Computed values

r2SCAN+rVV10 gives the reaction O-H* + HfI4 → O-HfI3* + HI at a full inhibitor layer of acetylacetone (enol) (bound by Hacac + OH* → C5H7O2* + H2O; 3.3 per nm²), less one molecule per cell, on amorphous HfO2 with 6.7 OH/nm² (surface cell area 1.19 nm²) (remark: an unconfirmed saddle; one patch of a glass that a learned potential made) a reacting H–I bond distance at the saddle point of 1.68 Å, a reacting Hf–O bond distance at the saddle point of 1.90 Å, a reacting O–H bond distance at the saddle point of 1.80 Å and a reacting Hf–I bond distance at the saddle point of 3.28 Å.